compound, space group, case, theory, result
orthorhombic Ba2O6SnTi, "Amm2, orthorhombic", uniaxial strain ε = +0.8% along [100], PBEsol, lowest zone-center optical phonon frequency (negative if imaginary) 94.54 1/cm; mean high-frequency relative permittivity 5.144; static refractive index n(0) averaged over directions 2.268
tetragonal Na2O8ScTa2, "P4/mmm, tetragonal", -, MACE-MPA-0 (machine-learned potential), lowest zone-center optical phonon frequency (negative if imaginary) -285.8 1/cm
orthorhombic GeSi5, "Pmma, orthorhombic", -, PBE, lowest zone-center optical phonon frequency (negative if imaginary) 82.49 1/cm
monoclinic AlAs3Ga3Sb, "Pm, monoclinic", -, GFN1-xTB (tight binding), lowest zone-center optical phonon frequency (negative if imaginary) 33.19 1/cm
monoclinic S4SnTl2Zn, "C2/m, monoclinic", -, MACE-MPA-0 (machine-learned potential), lowest zone-center optical phonon frequency (negative if imaginary) 34.25 1/cm
trigonal AsGa6N3P2, "P31m, trigonal", -, PET-OMat-S (machine-learned potential), lowest zone-center optical phonon frequency (negative if imaginary) 80.79 1/cm
In6AlP7, I-4m2, -, GFN1-xTB (tight binding), lowest zone-center optical phonon frequency (negative if imaginary) 38.84 1/cm
hexagonal sodium antimonide, -, biaxially strained by -0.8% in the (0001) plane, RPBE, lowest zone-center optical phonon frequency (negative if imaginary) 46.75 1/cm
rhombohedral Al2As4Ga3Sb, "R3m, rhombohedral", -, GFN1-xTB (tight binding), lowest zone-center optical phonon frequency (negative if imaginary) 25.30 1/cm
marcasite-type ruthenium diantimonide, "Pnnm, orthorhombic", biaxially strained by +0.75% in the (100) plane, PBEsol, lowest zone-center optical phonon frequency (negative if imaginary) 88.63 1/cm
rock-salt HfC, Fm-3m, -2.4% biaxial strain in the (001) plane, PET-OMat-S (machine-learned potential), lowest zone-center optical phonon frequency (negative if imaginary) 341.4 1/cm
trigonal Al2Si2Sr, "P-3m1, trigonal", uniaxial strain ε = -1% along [0001], PBEsol, lowest zone-center optical phonon frequency (negative if imaginary) 107.3 1/cm